DFT results

The (11-20) surface of gallium aluminum nitride Ga₂AlN₃ (P3m1, No. 156) (9.5 Å slab) was studied in optB86b-vdW, where its valence band maximum below the vacuum level equals 5.90 eV.